Within r²SCAN with semicore states, an O atom (bonded to 3 Ga at 1.89 to 2.03 Å) in a-InGaZnO4 (cooling rate 270 K/ps) (defect-free, melt-quenched sample 1) (remark: such values missed their lab check; a learned potential made the glass) is found to have a quadrupole coupling C_Q of ¹⁷O of -4.28 MHz. An O atom (bonded to 4 In; 3.90 Å from the defect) at an O vacancy (charge 0; the missing O was bonded to 4 In; nearest metals In at 1.8 Å, In at 2.2 Å, In at 2.3 Å, In at 2.5 Å and In at 3.7 Å) in amorphous In-Ga-Zn-O (In:Ga:Zn = 5:1:3) was studied in HSE06 on r²SCAN geometries (remark: such values missed their lab check; a learned potential made the glass), where its quadrupole coupling C_Q of ¹⁷O equals 2.32 MHz.